Computed values

1. clean Mo(110) surface, band of the rock of CH3 bonded to N (mixed with the antisymmetric N-C stretch of CH3 bonded to N; the 4th highest in wavenumber of 4 such; one mode per cell) at the reacting site after the step SiMe3(NMe2) → SiMe3* + NMe2*, 1.1 nm² cell: PBEsol (remark: not checked against measurements; the product may have lower forms) infrared intensity (per cell, field normal to the surface) 0.0 km/mol
2. zircon-type ZrSiO₄, B_Zr center: r²SCAN distance from the B atom to its nearest neighbour, O (charge -1) 1.38 Å, displacement of the B atom from the lattice site (charge -1) 1.42 Å
3. a-InGaZnO (In:Ga:Zn = 2:1:2), O atom (neighbours Ga at 1.90 Å (which has 4 O), Zn at 2.02 Å (4 O), In at 2.13 Å (5 O), In at 2.32 Å (5 O); 1.67 Å from the defect) at an O vacancy (charge +2; the missing O was bonded to 2 In, 1 Ga and 1 Zn; nearest metals Ga at 1.6 Å, Zn at 2.1 Å, In at 2.6 Å, In at 2.8 Å and Zn at 3.4 Å): LAK on r²SCAN geometries (remark: such values missed their lab check; a learned potential made the glass) quadrupole coupling C_Q of ¹⁷O -2.52 MHz, field-gradient asymmetry η 0.74
4. aqueous cleavage of the Ge-N bond of Ge(OH)3-NHGeH3 (a cluster model of germanium oxynitride) by water, 3 further explicit waters, in pure water, associative path: ωB97M-V/SMD//B3LYP-D4 (remark: this method missed its lab check) Gibbs energy of the reactant complex relative to the separated reactants (25 °C) 12.4 kJ/mol, Gibbs energy of the first transition state relative to the separated reactants (Ge-O forms and 2 H transfers, 25 °C) 54.0 kJ/mol, Gibbs energy of the intermediate relative to the separated reactants (adduct, 25 °C) -3.2 kJ/mol, Gibbs energy of the second transition state relative to the separated reactants (Ge-N breaks, 25 °C) 14.1 kJ/mol, Gibbs energy of the product complex relative to the separated reactants (25 °C) 8.8 kJ/mol
5. reaction Al(CH3CH(CH2)CH3)3* → Al(CH3CH(CH2)CH3)2* + CH3CH(CH2)CH3* on Al/Ni-terminated NiAl(110) precovered with 1.2 acac per nm², 1.64 nm² cell, acac: acetylacetonate: rev-vdW-DF2 (remark: this method missed its lab check on clean surfaces' barriers; the saddle has no imaginary mode on a rigid slab; the clean surface's value is doubtful) energy of the transition state less that on the clean surface, both relative to the gas 0.08 eV
6. dinickel silicide in Pnma, interstitial Ar (Arᵢ) diffusion, at rest Ar takes a site of Si and pushes that atom out: r²SCAN (remark: not checked against measurements; the whole cell distorts with the interstitial, so it may depend much on the cell's size; the small cell strains the interstitial, raising its energy; the small cell strains the saddle, raising its energy; one hop wasn't confirmed by a DFT saddle, so a barrier may be higher; a lower path may have been missed; reaching this path from the most stable site may cost more) migration barrier for diffusion along [010] (without zero-point energy) 0.85 eV, migration barrier for diffusion along [010] (with zero-point energy) 0.85 eV
7. H₂O* decomposition to OH* + H* over Ru(101̄5) in the presence of coadsorbed ethylcyclopentadienyl (EtCp) at 1.8 nm⁻², 1.69 nm² cell: rev-vdW-DF2 (remark: this method missed its lab check on clean surfaces' barriers) activation barrier from the adsorbed reactant 0.60 eV, reverse activation barrier from the separately adsorbed products 1.50 eV
8. the intermediate in the aqueous cleavage of the Si-O bond of Si(OSiH3)2(SiH3)-OSiH3 (a cluster model of silicon's native oxide) by H3PO4, 3 further explicit waters, etchant at 1 mol/L, associative path; at this point: adduct: B3LYP-D4/C-PCM Si-O distance (bond to the leaving group) 1.687 Å
9. encounter complex in the gas-phase protolytic reaction of WBr₅ with CH₃OH yielding W(CH₃O)Br₄ and HBr, doublet: ωB97X-D3(BJ) W-Br distance (bond that the reaction breaks) 2.47 Å, W-Br Mayer bond order (bond that the reaction breaks) 1.02, H-O distance (bond that the reaction breaks) 0.97 Å, H-O Mayer bond order (bond that the reaction breaks) 0.92, W-O distance (bond that the reaction forms) 2.26 Å, W-O Mayer bond order (bond that the reaction forms) 0.36
10. α-Ga2O3 (R-3c) with Sn on 6.25% of the Ga sites (2.6×10²¹ cm⁻³), periodic array of neutral dopants, at the undoped r2SCAN lattice, no spin-orbit coupling: r²SCAN (remark: not checked against measurements) band velocity relative to the undoped band's (corrected for the array's band folding, at the Fermi surface) 0.97, spectral weight kept by the unfolded band (at the Fermi surface) 81 %, share of the band on Sn (at the Fermi surface) 16 %, share of the band on the replaced atom before doping (at the Fermi surface) 3.2 %
11. β-Si3N4 in P63/m, Sc on Si's site, charge 0, spin 1/2, about Cs symmetry, nucleus: N with 3 Si at 1.75 to 1.77 Å, 2.83 Å from the atom with the most spin, mean of 2 alike: HSE06 isotropic ¹⁴N hyperfine coupling a 7.63 MHz, axial ¹⁴N hyperfine coupling b (A∥ = a + 2b) 6.03 MHz, quadrupole coupling eQVzz/h of ¹⁴N -1.25 MHz, field-gradient asymmetry η 0.03, net spin on the atom (in its Voronoi cell) 0.106 electrons, net s spin on the atom (in its PAW sphere) 0.004 electrons
12. wurtzite ZnO in P63mc, Cu on Zn's site next to S on O's site, charge 0, spin 1/2, about Cs symmetry, nucleus: Cu with 3 O at 1.91 to 2.12 Å and 1 S at 2.22 Å, part of the defect and with the most spin: r²SCAN on HSE06 geometries (remark: not checked against measurements) quadrupole coupling eQVzz/h of ⁶³Cu 96.3 MHz